DFT results

B-Nb2O5 (C2/c), Ga at the Nb position by HSE → distance of the Ga atom from the lattice site, charge 0 0.18 Å